Calculated properties

Calculations on thermal ALD, Cu(hfac)2 → N2O, Cu on Cu(111) (doses: 10 Pa for 2 s then 100 Pa for 10 s, with 5 s purges, hfac: hexafluoroacetylacetonate) with a mean-field microkinetic model on r2SCAN+rVV10//rev-vdW-DF2 (worse than guessing on published processes) (remark: this model missed its lab check; the precursor already loosens a ligand as it lands; the model has no sink for the precursor's carbon, so any that stays limits growth; saturation is unsure, as dense layers rebuild the surface; no growth of Cu, with solid C favoured; that may be false, as this functional puts deposition too far uphill) yield a net Cu atom uptake per ALD cycle at 100 °C of 0.00 atoms/nm², a net Cu atom uptake per ALD cycle at 200 °C of 0.00 atoms/nm² and a net Cu atom uptake per ALD cycle at 300 °C of 0.00 atoms/nm².